Calculated properties

Calculations on Sn2Ag3Ge3P6 in I-43m, cubic with r2SCAN meta-GGA yield a n(Ag 4d) per atom summed over filled states of 9.8, a centroid of the occupied Ag 4d PDOS (E_VBM = 0) of -4.99 eV, a n(Sn 5s) per atom summed over filled states of 1.6, a centroid of the occupied Sn 5s PDOS (E_VBM = 0) of -6.98 eV, a n(Sn 5p) per atom summed over filled states of 2.3 and a centroid of the occupied Sn 5p PDOS (E_VBM = 0) of -4.10 eV.
With HSE06 hybrid DFT, we obtain for InAu4Ag in Cmmm, orthorhombic a computed E_gap of 0.00 eV.
With r2SCAN+rVV10, we obtain for Bi2Pb2KRb in Imm2, orthorhombic a modulus of the potassium nuclear quadrupole coupling e²Qq/h of 0.609 MHz, a position of the highest-frequency peak in the potassium NQR spectrum of 0.318 MHz, a lead electric field gradient (V_zz) of -31.3 ×10²¹ V/m², an asymmetry parameter η of the Pb EFG tensor of 0.55, a bismuth electric field gradient (V_zz) of 55.4 ×10²¹ V/m² and an asymmetry parameter η of the Bi EFG tensor of 0.47.
With r2SCAN meta-GGA, we obtain for LaPdPtSi2 in P4/nmm a plasma frequency of 4.47 eV, an rms Fermi velocity ⟨v_F²⟩^(1/2) of 5.47 ×10⁵ m/s, a ρ·λ of 14.2 ×10⁻¹⁶ Ω m², a smallest intraband plasma frequency of 2.44 eV, an ω_p,max of 5.19 eV and a product of bulk resistivity and mean free path (ρ_0λ) along the optimal axis of 10.7 ×10⁻¹⁶ Ω m².
With r2SCAN meta-GGA, we obtain for Cu4ScY in F-43m, cubic a reflectivity at 450 nm of 53 %, a reflectivity at 550 nm of 51 %, a reflectivity at 633 nm of 51 % and a reflectivity at 650 nm of 52 %.
Calculations on Ga2Ca6Sb in Immm, orthorhombic with r2SCAN meta-GGA yield a Ca-3d N(E_F) per eV per Ca atom of 0.37, a Ga-4s N(E_F) per eV per Ga atom of 0.026, a Ga-4p N(E_F) per eV per Ga atom of 0.53, a Sb-5s N(E_F) per eV per Sb atom of 0.016 and a Sb-5p N(E_F) per eV per Sb atom of 0.14.
Calculations on C14H8CuN4S2 in C2/c, monoclinic with r2SCAN+rVV10 shifted to the HSE06 gap yield a direct optical absorption onset E_onset at 1 μm⁻¹ of 3.01 eV, a computed absorption threshold measured from the band-gap energy of 0.05 eV, a direct optical absorption onset E_onset at 10 μm⁻¹ of 4.95 eV, a direct optical absorption coefficient α at λ = 589 nm of 0.00 per μm and a theoretical maximum power conversion efficiency of a 0.5 μm thick solar cell from direct absorption of 2.7 %.
Calculations on TlGeICl2 in Cm, monoclinic with r2SCAN with spin–orbit coupling yield a r2SCAN gap with SOC of 0.79 eV.